With r2SCAN+rVV10 on rescaled r2SCAN geometries, we obtain for S trapped at a vacancy of Co in CoSi [P213] (remark: not checked against measurements; the small cell strains the interstitial, raising its energy) a base-10 logarithm of the number of vacancies per host atom needed to bind half of the sulfur atoms at 100 °C of -45.4, a base-10 logarithm of the number of vacancies per host atom needed to bind half of the sulfur atoms at 400 °C of -25.5 and a base-10 logarithm of the number of vacancies per host atom needed to bind half of the sulfur atoms at 800 °C of -16.2.
Calculations on the bound S–vacancy pair, with the vacancy on the Al site, in cubic AlSc [Pm-3m] with PBEsol on rescaled r2SCAN geometries (remark: not checked against measurements) yield a base-10 logarithm of the number of vacancies per host atom needed to bind half of the sulfur atoms at 100 °C of -21.8, a base-10 logarithm of the number of vacancies per host atom needed to bind half of the sulfur atoms at 400 °C of -12.5 and a base-10 logarithm of the number of vacancies per host atom needed to bind half of the sulfur atoms at 800 °C of -8.2.
Calculations on the bound S–vacancy pair, with the vacancy on the Ni site, in trigonal Al3Ni2 [P-3m1] with r2SCAN+rVV10 on rescaled r2SCAN geometries (remark: not checked against measurements; the lowest interstitial has a host atom off its site, which may take a high barrier to reach; in the undisturbed crystal it would dissolve less, bind to vacancies more strongly and perhaps move faster) yield a base-10 logarithm of the number of vacancies per host atom needed to bind half of the sulfur atoms at 100 °C of -18.6, a base-10 logarithm of the number of vacancies per host atom needed to bind half of the sulfur atoms at 400 °C of -10.2 and a base-10 logarithm of the number of vacancies per host atom needed to bind half of the sulfur atoms at 800 °C of -6.3.
With RPBE on rescaled r2SCAN geometries, we obtain for S trapped at a vacancy of N in MoN [Pnma] (remark: not checked against measurements; the small cell strains the interstitial, raising its energy) a base-10 logarithm of the number of vacancies per host atom needed to bind half of the sulfur atoms at 100 °C of -50.6, a base-10 logarithm of the number of vacancies per host atom needed to bind half of the sulfur atoms at 400 °C of -28.0 and a base-10 logarithm of the number of vacancies per host atom needed to bind half of the sulfur atoms at 800 °C of -17.5.
Calculations on one sulfur atom captured by a single vacancy in cubic platinum [Fm-3m] with r2SCAN+rVV10 on rescaled r2SCAN geometries (remark: not checked against measurements; run without spin, though r2SCAN would give the crystal moments; the small cell strains the interstitial, raising its energy) yield a base-10 logarithm of the number of vacancies per host atom needed to bind half of the sulfur atoms at 100 °C of -30.3, a base-10 logarithm of the number of vacancies per host atom needed to bind half of the sulfur atoms at 400 °C of -17.3 and a base-10 logarithm of the number of vacancies per host atom needed to bind half of the sulfur atoms at 800 °C of -11.3.
With RPBE on rescaled r2SCAN geometries, we obtain for S trapped at a vacancy of W in WSi2 [I4/mmm] (remark: not checked against measurements) a base-10 logarithm of the number of vacancies per host atom needed to bind half of the sulfur atoms at 100 °C of -63.1, a base-10 logarithm of the number of vacancies per host atom needed to bind half of the sulfur atoms at 400 °C of -35.3 and a base-10 logarithm of the number of vacancies per host atom needed to bind half of the sulfur atoms at 800 °C of -22.5.